DFT results

| crystal | symmetry | case | theory | remark | result |
|---|---|---|---|---|---|
| hydroxylated α-cristobalite SiO₂(101) (single silanols, 4.9 OH/nm²) | - | band of the umbrella of CH3 bonded to N (4 modes per cell) at the reacting site after the step O-H* + SiMe2(NMe2)2 → O-SiMe(NMe2)2* + CH4, 1.6 nm² cell | rev-vdW-DF2 | such values missed their lab check in r2SCAN+rVV10; the product may have lower forms | intensity-weighted band centre (harmonic) 1413 cm-1 |
| 4H-SiC | P63mc | interstitial F, 4H polytype, charge -1, C3v symmetry, local vibrational mode: the highest of 2 found about its light atoms, mostly of atoms other than the defect's F | HSE06 at r2SCAN's lattice | further local modes may be missing; may lie within the host's longitudinal optical band | harmonic vibrational frequency 983 cm-1 |
| zinc blende GaP | - | H-Cd pair (Hᵢ–Cd_{Ga}), charge 0, C3v symmetry, local vibrational mode: the highest of 4, mainly a stretch of P-H | r2SCAN | - | harmonic vibrational frequency 2536 cm-1; harmonic frequency calculated in the 64-atom host supercell with one k-point 2550 cm-1; ω_harm (defect H → D) 1816 cm-1 |
| Si(110) slab with H atoms on the remaining surface sites | - | band of the antisymmetric stretch of H bonded to two Si (one mode per cell) at the reacting site after the step SiH3* → SiH* + H2(g) (at two bonded surface atoms (Si-SiH3 and Si-H)), 1.3 nm² cell | rev-vdW-DF2 | the product may have lower forms | harmonic frequency 1525 cm-1 |
| bare AlN(10-10) | - | band of the umbrella of CH3 bonded to Al and Si (mixed with the umbrella of CH3 bonded to Si; one mode per cell) at the reacting site after the step SiMe3(NMe2) → SiMe3* + NMe2*, 0.9 nm² cell | PBEsol | the product may have lower forms | harmonic frequency 1216 cm-1 |
| gaseous InHCl⁻ | - | singlet, anion of: chlorohydridoindium | ωB97X-D3(BJ) | - | harmonic wavenumber of normal mode 1 of 3 in order of increasing frequency 227 cm-1; harmonic wavenumber of normal mode 2 of 3 in order of increasing frequency 496 cm-1; harmonic wavenumber of normal mode 3 of 3 in order of increasing frequency 1272 cm-1 |
| m-HfO₂ | - | N in an interstitial position, charge +3, C1 symmetry, local vibrational mode: the 3rd highest of 3 | PBEsol at r2SCAN's lattice | its lab check passed, but had no case like this | harmonic vibrational frequency 857 cm-1 |
| β-Si₃N₄ | - | Ge-C pair (Ge_{Si}–C_{Si}), charge -1, C1 symmetry, local vibrational mode: the only one found about its light atoms, mostly of atoms other than the defect's C, in a phonon gap | PBEsol at r2SCAN's lattice | its lab check passed, but had no case like this; the defect has a further local mode, which wasn't calculated | harmonic vibrational frequency 798 cm-1 |
| wurtzite GaN | P6₃mc, no. 186 | Li-Ge pair (Li_{Ga}–Ge_{Ga}), charge -1, Cs symmetry, local vibrational mode: the 6th highest of 8, in a phonon gap | r2SCAN | its lab check passed, but had no case like this | harmonic vibrational frequency 425 cm-1; harmonic vibrational wavenumber after ⁷Li → ⁶Li substitution of the defect Li atom 434 cm-1 |
| surface-hydroxylated α-Al₂O₃(0001) with bridge-bonded OH at an areal density of 15.3 nm⁻² | - | band of the bend of OH bonded to two Al and Hf (the higher in wavenumber of 2 such; 2 modes per cell) at the reacting site after the step O-H* + HfCl4 → O-HfCl3* + HCl, 1.4 nm² cell | rev-vdW-DF2 | such values missed their lab check in r2SCAN+rVV10; the product may have lower forms | intensity-weighted band centre (harmonic) 1098 cm-1 |
| otherwise H-covered Ge(001)-2×1, with its top layer of Si | - | band of the Si-H stretch of SiH2 bonded to two Ge (the lower in wavenumber of 2 such; one mode per cell) at the reacting site before the step Cl* + H* → HCl(g) (with both atoms from the first of two neighbouring top atoms that aren't dimerised (SiH-Cl and SiH-H); each site atom also has an outer H), 2.6 nm² cell | rev-vdW-DF2 | - | harmonic frequency 2084 cm-1 |
| zircon-type HfSiO₄ | - | H-Y pair (Hᵢ–Y_{Hf}), charge 0, C1 symmetry, local vibrational mode: the 2nd highest of 4, a bend or wag of H across its bond to O | HSE06 at r2SCAN's lattice | - | harmonic vibrational frequency 1187 cm-1 |